DFT results

Zr$_2$O$_2$STe (100) surface (#4), t$_{film}$ = 17.4 Å by HSE06@PBE -> ionization potential (IP) 5.8 eV
In$_3$Se$_2$S (#8), 2D sheet, layer count 1 by PBE0@PBE -> calculated E$_g$ 3.1 eV
Mo$_2$W$_2$SSe$_7$ (#156), neutral antisite S on the W sublattice (site 2 of 2), 36-atom cell, μ$_i$ = μ$_i$(pure element) by LDA (remark: doubtful: it includes the strain energy of another functional's geometry) -> defect formation energy 4.1 eV
AlMo$_2$WN$_4$ (#8) by PBE (remark: without LO-TO splitting) -> ω$_{max}$(Γ) 767 cm⁻¹